First-principles data

Gd3As2Te (P-3m1) was studied in r²SCAN, where its mass density equals 7.68 g/cc, its energy above the convex hull of competing phases equals -9 meV per atom, its cohesive energy per atom equals 5.09 eV/atom and its total DOS at the Fermi energy equals 0.28 per eV per atom.
Within r²SCAN, AgBSeS (Cc) is found to have a G of 26 GPa and an elastic modulus (E) of 71 GPa.